First-principles data

r2SCAN-L run on LiRuF6 (P312) finished: formation energy per atom = -2.2 eV per atom